Computed values

| crystal | symmetry | system | theory | result |
|---|---|---|---|---|
| SnSi3Ge4 | R3m | - | DFT (r2SCAN) | minimum optical phonon frequency ω_min at the Γ point (imaginary modes negative) 49.77 cm^-1; Tr(κ_L)/3 at 300 K 35.32 W/m·K; lattice contribution to the thermal conductivity normal to the c axis at 300 K 43.66 W/m·K; lattice thermal conductivity (κ_xx + κ_yy + κ_zz)/3 at 300 K with one isotope per element 43.67 W/m·K |
| strontium zinc silicide (SrZn4Si3) | P4/mmm, no. 123 | - | PET-OMat-S (machine-learned potential) | minimum optical phonon frequency ω_min at the Γ point (imaginary modes negative) 55.46 cm^-1 |
| GaBNP | P3m1, no. 156 | at 8 gigapascals | DFT-PBEsol | minimum optical phonon frequency ω_min at the Γ point (imaginary modes negative) 151.1 cm^-1; Tr(κ_L)/3 at 300 K 171.0 W/m·K; lattice contribution to the thermal conductivity normal to the c axis at 300 K 201.8 W/m·K; phonon thermal conductivity along the c-axis at 300 K 109.2 W/m·K; lattice thermal conductivity (κ_xx + κ_yy + κ_zz)/3 at 300 K with one isotope per element 184.6 W/m·K |
| Sc2S2O6ClF | Pm | - | DFT-PBEsol | minimum optical phonon frequency ω_min at the Γ point (imaginary modes negative) 67.70 cm^-1; average ε_∞ 3.243; orientationally averaged refractive index in the long-wavelength limit 1.801 |
| MoW2N6 | C222 | at 1.5 GPa | DFT-PBEsol | minimum optical phonon frequency ω_min at the Γ point (imaginary modes negative) -25.73 cm^-1 |
| Ca-Cu-In compound CaCu4In | F-43m, no. 216 | -1.5% [001] uniaxial strain | hybrid DFT (HSE06) | minimum optical phonon frequency ω_min at the Γ point (imaginary modes negative) 98.95 cm^-1 |
| scheelite CaWO4 | - | -1.5% [001] uniaxial strain | DFT-PBEsol | minimum optical phonon frequency ω_min at the Γ point (imaginary modes negative) 79.81 cm^-1 |
| LuCuGe | P63/mmc | on the lattice of LuCuSi | PET-OMAD-S (machine-learned potential) | minimum optical phonon frequency ω_min at the Γ point (imaginary modes negative) -84.15 cm^-1 |